ReVSe₃Te [No. 6], (001) in-plane biaxial strain of -1%; r²SCAN+D3(BJ); lattice constant a 5.918 Å; lattice constant b 3.251 Å; lattice constant c 6.629 Å; density 7.835 g/cm³; mean distance to the nearest neighbour 2.507 Å; shortest distance from Se to its first shell of neighbours 2.429 Å
Ir₃Co₄Ti [No. 139], at 9 GPa; PBEsol; lattice constant a 4.188 Å; lattice constant c 10.98 Å; density 14.84 g/cm³; mean distance to the nearest neighbour 2.486 Å
NiFr₂H₄ [No. 139], at 1.5 GPa; HSE06; lattice constant a 6.104 Å; lattice constant c 8.363 Å; density 5.422 g/cm³; mean distance to the nearest neighbour 1.970 Å; shortest distance from Fr to its first shell of neighbours 3.070 Å; longest distance from Fr to its first shell of neighbours 3.070 Å
A7 P, (0001) in-plane biaxial strain of -3%; r²SCAN+D3(BJ); lattice constant a 3.336 Å; lattice constant c 9.285 Å; density 3.448 g/cm³; mean distance to the nearest neighbour 2.255 Å; shortest distance from P to its first shell of neighbours 2.255 Å; longest distance from P to its first shell of neighbours 2.255 Å [observed: unstrained P (phase not stated): density 1.82 g/cm³ (300 K)]